| compound | space group | case | theory | result |
|---|---|---|---|---|
| ordered Si0.5Ge0.5(010) slab | Cm, no. 8 | H-passivated thin film, t = 5.9 Å | r2SCAN meta-GGA | theoretical smallest valence-to-conduction band gap at the same k-point 1.658 eV |
| Cs3IrH6(110) slab | Fm-3m, no. 225 | thickness t = 9.5 Å | HSE06 hybrid DFT | theoretical smallest valence-to-conduction band gap at the same k-point 2.517 eV |
| LiH2N | C2/c, no. 15 | isolated sheet, 3L | HSE06+D3 | theoretical smallest valence-to-conduction band gap at the same k-point 4.097 eV; hole effective mass mh* harmonically averaged over directions 0.975 mₑ |
| SrRuPF(100) slab | P4/nmm, no. 129 | thickness t = 4.0 Å | HISS | theoretical smallest valence-to-conduction band gap at the same k-point 0.693 eV |